First-principles data

compound & space group & functional & result & expt. \\
\hline
SnPbSr2Te4 (01-18) surface & R-3m & r2SCAN & surface formation energy 0.2 J/m^2 & - \\
Nb2TaO6 & P42/mnm & r2SCAN & density 7.19 g/cc; cohesive energy (E_coh) 7.02 eV/atom; total DOS at the Fermi energy 0.239 per eV per atom & - \\
LaSiC6 & P2/m & r2SCAN+D4 & shear modulus of elasticity 74 GPa; tensile modulus 187 GPa & - \\
AlBe4Si2C4N & P3m1 & r2SCAN & net magnetization 0.0 μ_B/atom & - \\
Ga7Pd3La2 (10-10) surface & P-6m2 & the study of adsorption in HSE06 (starting from r2SCAN's structures) & energy of hydrogen adsorption with the Heyd–Scuseria–Ernzerhof (HSE06) functional -0.41 eV; energy of adsorption of CO from the Heyd–Scuseria–Ernzerhof (HSE06) functional -0.72 eV; HSE06 adsorption energy of H relative to that of CO 0.31 eV & - \\
CePO4 & P21/c & r2SCAN+U & density 5.16 g/cc; energy above the lowest-energy combination of other phases -213 meV per atom & density 5.22 g/cm³ (298 K) \\
VZnMgBiO6 & Ama2 & HSEsol & formation enthalpy -2.1 eV/atom & - \\
Ni2Zr4KP3Te2 & R-3m & r2SCAN & V/N 20 Å³/atom & - \\